## diamond-structure Si (Fd-3m) in which In replaces 0.781% of the atoms (N_In = 3.9×10²⁰ cm⁻³), periodic array of neutral dopants, at the undoped r2SCAN lattice, no spin-orbit coupling
HSE06 on r²SCAN geometries results
remark: not checked against measurements
number of free holes per dopant: 1
theoretical band gap of the undoped host: 1.143 eV

## Ca-doped InP (F-43m, 3.1×10²⁰ cm⁻³, 1.56% of In sites substituted), periodic array of neutral dopants, at the undoped r2SCAN+rVV10 lattice, no spin-orbit coupling
TASK on r²SCAN geometries results
remark: not checked against measurements
number of free holes per dopant: 1

## Na-doped ZnSe (F-43m, 3.4×10²⁰ cm⁻³, 1.56% of Zn sites substituted), periodic array of neutral dopants, at the undoped r2SCAN lattice, no spin-orbit coupling
DFT-r2SCAN results
remark: not checked against measurements
number of free holes per dopant: 1

## InAlP2 (P-4m2) doped with zinc to 6.8×10²⁰ cm⁻³ (6.25% of the aluminum sites), ordered alloy, periodic array of neutral dopants, at the undoped r2SCAN lattice, no spin-orbit coupling
DFT-r2SCAN results
remark: not checked against measurements
number of free holes per dopant: 1

## AlAs (F-43m) with Zn on 3.12% of the Al sites (6.8×10²⁰ cm⁻³), periodic array of neutral dopants, at the undoped r2SCAN lattice, no spin-orbit coupling
LAK on r²SCAN geometries results
remark: not checked against measurements
number of free holes per dopant: 1

## Zn-doped InSb (F-43m, 2.3×10²⁰ cm⁻³, 1.56% of In sites substituted), periodic array of neutral dopants, at the undoped r2SCAN+rVV10 lattice, no spin-orbit coupling
TASK on r²SCAN geometries results
remark: not checked against measurements
number of free holes per dopant: 1

## GaP:C (F-43m, [C] = 1.5×10²¹ cm⁻³, 6.25% of the P sublattice), periodic array of neutral dopants, at the undoped r2SCAN lattice, no spin-orbit coupling
HSE06 on r²SCAN geometries results
remark: not checked against measurements
number of free holes per dopant: 1
theoretical band gap of the undoped host: 2.263 eV

## C-doped AlAs (F-43m, 6.8×10²⁰ cm⁻³, 3.12% of As sites substituted), periodic array of neutral dopants, at the undoped r2SCAN lattice, no spin-orbit coupling
HSE06 on r²SCAN geometries results
remark: not checked against measurements
number of free holes per dopant: 1
theoretical band gap of the undoped host: 2.086 eV

## P-4m2 phase of GaAlAs2 in which cadmium substitutes for 12.5% of the gallium atoms (1.4×10²¹ dopants per cm³), ordered alloy, periodic array of neutral dopants, at the undoped r2SCAN lattice, no spin-orbit coupling
LAK on r²SCAN geometries results
remark: not checked against measurements
number of free holes per dopant: 1

## Be-doped GaSb (F-43m, 5.5×10²⁰ cm⁻³, 3.12% of Ga sites substituted), periodic array of neutral dopants, at the undoped r2SCAN+rVV10 lattice, no spin-orbit coupling
DFT-r2SCAN results
remark: not checked against measurements
number of free holes per dopant: 1

## Cd-doped GaP (F-43m, 7.7×10²⁰ cm⁻³, 3.12% of Ga sites substituted), periodic array of neutral dopants, at the undoped r2SCAN lattice, no spin-orbit coupling
LAK on r²SCAN geometries results
remark: not checked against measurements
number of free holes per dopant: 1

## Si-doped InSb (F-43m, 2.3×10²⁰ cm⁻³, 1.56% of Sb sites substituted), periodic array of neutral dopants, at the undoped r2SCAN+rVV10 lattice, no spin-orbit coupling
TASK on r²SCAN geometries results
remark: not checked against measurements
number of free holes per dopant: 1